DD-PBE0 on HSE06 geometries gives the Ca_Al–Ti_Al pair in wurtzite aluminum nitride [P6₃mc, #186] (charge +1, spin 1/2, about C1 symmetry, nucleus: Al with 4 N at 1.85 to 1.90 Å, 1.9 Å from the atom with the most spin, the lower in isotropic coupling's size of 2 such) (remark: the isotropic part lacks core polarization) a ²⁷Al Fermi contact coupling A_iso of -27.0 MHz and a b(²⁷Al) = (A∥ − A_iso)/2 of 0.80 MHz. r2SCAN on HSE06 geometries gives the F_O–Ge_Al pair in sapphire (alumina) (charge -1, spin 1/2, about C1 symmetry, nucleus: Al with 6 O at 1.87 to 2.03 Å, 3.03 Å from the atom with the most spin) (remark: this charge is never the stable one; the isotropic part lacks core polarization) a ²⁷Al Fermi contact coupling A_iso of 19.8 MHz and a b(²⁷Al) = (A∥ − A_iso)/2 of 3.56 MHz.